Computed values

formula & space group & theory & result \\
\hline
IrLi6O6 & R-3, #148 & r2SCAN & magnitude of the Ir quadrupole coupling constant 11.7 MHz; highest NQR transition frequency for Ir 5.87 MHz \\
CeHgRbSe3 & Cmcm, #63 & r²SCAN+rVV10 & magnitude of the Hg quadrupole coupling constant 181 MHz; highest NQR transition frequency for Hg 91.5 MHz \\
AuBiMg2 & P4/mmm, #123 & r2SCAN & magnitude of the Au quadrupole coupling constant 150 MHz; highest NQR transition frequency for Au 74.9 MHz \\
Au2CeLa2Si4Zn2 & Immm, #71 & r2SCAN & magnitude of the Au quadrupole coupling constant 393 MHz; highest NQR transition frequency for Au 198 MHz \\
B2EuIr2LaN2 & P4mm, #99 & r2SCAN & magnitude of the Ir quadrupole coupling constant 848 MHz; highest NQR transition frequency for Ir 424 MHz \\
SrAuSbTe3 & P21/m & r²SCAN+rVV10 & magnitude of the Au quadrupole coupling constant 69.9 MHz; highest NQR transition frequency for Au 38.2 MHz \\
Ti2MnIr2CuGa2 & P-4m2 & r2SCAN & magnitude of the Mn quadrupole coupling constant 5.30 MHz \\
Au2Ba8InPd & P2/m, #10 & r2SCAN & magnitude of the Au quadrupole coupling constant 38.4 MHz; highest NQR transition frequency for Au 21.7 MHz \\
AuP2Sc & P4/nmm, #129 & r2SCAN & magnitude of the Au quadrupole coupling constant 179 MHz; highest NQR transition frequency for Au 89.4 MHz \\
Al2AuSc & Cmcm, #63 & r2SCAN & magnitude of the Au quadrupole coupling constant 316 MHz; highest NQR transition frequency for Au 159 MHz \\
SrIrSb2 & Cmcm & r²SCAN+rVV10 & magnitude of the Ir quadrupole coupling constant 167 MHz; highest NQR transition frequency for Ir 83.7 MHz \\
Au2In3RhY3 & P-62m, #189 & r2SCAN & magnitude of the Au quadrupole coupling constant 362 MHz; highest NQR transition frequency for Au 181 MHz \\
Y3Mg2Ir2PdZn & Amm2 & r2SCAN & magnitude of the Ir quadrupole coupling constant 355 MHz; highest NQR transition frequency for Ir 186 MHz \\
LaOsSi & P4/nmm, #129 & r2SCAN & magnitude of the Os quadrupole coupling constant 342 MHz; highest NQR transition frequency for Os 171 MHz \\
BiCa2IrN & P4/mmm, #123 & r2SCAN & magnitude of the Ir quadrupole coupling constant 1127 MHz; highest NQR transition frequency for Ir 564 MHz \\
AgCaLaY & P4mm, #99 & r2SCAN & magnitude of the La quadrupole coupling constant 29.1 MHz; highest NQR transition frequency for La 6.13 MHz; yttrium electric field gradient (V_zz) 2.90 ×10²¹ V/m²; asymmetry parameter of the electric field gradient at Y 0.12; silver electric field gradient (V_zz) -1.10 ×10²¹ V/m²; asymmetry parameter of the electric field gradient at Ag 0.26 \\
As2CeLaO2Zn2 & P4mm, #99 & r2SCAN & magnitude of the Zn quadrupole coupling constant 2.33 MHz; highest NQR transition frequency for Zn 0.666 MHz; oxygen electric field gradient (V_zz) -0.54 ×10²¹ V/m²; asymmetry parameter of the electric field gradient at O 0.68; magnitude of the O quadrupole coupling constant 0.335 MHz; highest NQR transition frequency for O 0.093 MHz \\
CaGeIrSi2 & I4mm, #107 & r2SCAN & magnitude of the Ir quadrupole coupling constant 96.9 MHz; highest NQR transition frequency for Ir 48.5 MHz \\
Al4AuPdSr2 & Amm2, #38 & r2SCAN & magnitude of the Au quadrupole coupling constant 217 MHz; highest NQR transition frequency for Au 119 MHz \\
Au2LaSr & P4/mmm, #123 & r2SCAN & magnitude of the La quadrupole coupling constant 2.31 MHz; highest NQR transition frequency for La 0.494 MHz; gold electric field gradient (V_zz) -4.88 ×10²¹ V/m²; asymmetry parameter of the electric field gradient at Au 0.00; magnitude of the Au quadrupole coupling constant 64.5 MHz; highest NQR transition frequency for Au 32.3 MHz \\
Cu3IrSn4Sr2 & P-4m2, #115 & r2SCAN & magnitude of the Ir quadrupole coupling constant 61.8 MHz; highest NQR transition frequency for Ir 30.9 MHz \\
AuGa2Sc & P4/mmm, #123 & r2SCAN & magnitude of the Au quadrupole coupling constant 48.4 MHz; highest NQR transition frequency for Au 24.2 MHz \\
CsHg2 & Imma, #74 & r2SCAN & magnitude of the Hg quadrupole coupling constant 87.3 MHz; highest NQR transition frequency for Hg 48.6 MHz \\
CsOsOBr4 & C2/m & r²SCAN+rVV10 & magnitude of the Os quadrupole coupling constant 783 MHz; highest NQR transition frequency for Os 398 MHz \\
lithium tetrachloroaurate(III) (LiAuCl4) & C2/c, #15 & r2SCAN & magnitude of the Au quadrupole coupling constant 20.5 MHz; highest NQR transition frequency for Au 10.6 MHz \\
NiIr & Pnma & r2SCAN & magnitude of the Ir quadrupole coupling constant 53.0 MHz; highest NQR transition frequency for Ir 28.1 MHz \\
Ga2HgI6Li2 & P-1, #2 & r²SCAN+rVV10 & magnitude of the Hg quadrupole coupling constant 763 MHz; highest NQR transition frequency for Hg 382 MHz \\
AuPd4Zn3 & P4/mmm, #123 & r2SCAN & magnitude of the Au quadrupole coupling constant 128 MHz; highest NQR transition frequency for Au 64.1 MHz \\
SrIrGe2Si & I4mm & r2SCAN & magnitude of the Ir quadrupole coupling constant 67.4 MHz; highest NQR transition frequency for Ir 33.7 MHz \\
EuIrIn4 & Pmma & r2SCAN & magnitude of the Ir quadrupole coupling constant 17.5 MHz; highest NQR transition frequency for Ir 9.04 MHz \\
Cs3F9Hg2Ni & P-3m1, #164 & r²SCAN+U & magnitude of the Ni quadrupole coupling constant 0.109 MHz; highest NQR transition frequency for Ni 0.055 MHz \\
BaHg4Sr & P6/mmm, #191 & r2SCAN & magnitude of the Hg quadrupole coupling constant 320 MHz; highest NQR transition frequency for Hg 160 MHz \\